| Crystal | Space group | System | Theory | Remark | Result |
|---|---|---|---|---|---|
| HfZrO4 | Pc | N on O's site, polar orthorhombic phase, Hf and Zr in alternate (001) planes, charge -1, on the O site with 2 Hf at 2.12 to 2.24 Å and 2 Zr at 2.15 to 2.26 Å | DFT-r2SCAN | such values missed their lab check, which had only other elements | initial-state shift in Zr 3d core-electron binding energy (ΔCEBE) from its perfect-crystal value, for a single atom 2.1 Å from the defect center -0.56 eV; initial-state shift in Zr 3d core-electron binding energy (ΔCEBE) from its perfect-crystal value, for a single atom 2.2 Å from the defect center -0.42 eV |
| zircon-type ZrSiO4 | - | missing silicon atom (V_Si), q = -4 | DFT-r2SCAN | such values missed their lab check, which had only other elements | Zr 3d ΔBE (initial state, defective minus perfect crystal, 2-atom average at 2.7 Å from the defect center) -1.88 eV; Zr 3d ΔBE (initial state, defective minus perfect crystal, 4-atom average at 3.5 Å from the defect center) -1.85 eV |
| monoclinic zirconium dioxide | P21/c | chlorine-for-oxygen substitution paired with an oxygen interstitial (Cl_O–O_i), O site (3 × Zr, 2.05–2.16 Å), q = +1 | DFT-r2SCAN | such values missed their lab check, which had only other elements | initial-state shift in Zr 3d core-electron binding energy (ΔCEBE) from its perfect-crystal value, for a single atom 2.0 Å from the defect center 0.49 eV; initial-state shift in Zr 3d core-electron binding energy (ΔCEBE) from its perfect-crystal value, for a single atom 2.3 Å from the defect center 0.31 eV; initial-state shift in Zr 3d core-electron binding energy (ΔCEBE) from its perfect-crystal value, for a single atom 2.7 Å from the defect center 0.30 eV; initial-state shift in Zr 3d core-electron binding energy (ΔCEBE) from its perfect-crystal value, for a single atom 3.3 Å from the defect center 0.44 eV |